Computed values

When MgGe(SO4)3 in R3c is calculated with r²SCAN, the dominant Raman mode frequency is 665 cm^-1, the Raman peak area percent (strongest line) is 19, the Raman scattering efficiency of the most intense mode is 42 ×10⁻⁹ per cm per sr, the spectrally integrated Raman efficiency (all bands) is 220 ×10⁻⁹ per cm per sr and the Tr(ε∞)/3 is 2.51.
We ran r2SCAN+rVV10 and r2SCAN on C₅H₉LuN₂O₈ in C222₁ and found that its dominant Raman mode frequency is 79 cm^-1, its Raman peak area percent (strongest line) is 9, its Raman scattering efficiency of the most intense mode is 54 ×10⁻⁹ per cm per sr, its spectrally integrated Raman efficiency (all bands) is 620 ×10⁻⁹ per cm per sr and its Tr(ε∞)/3 is 2.53.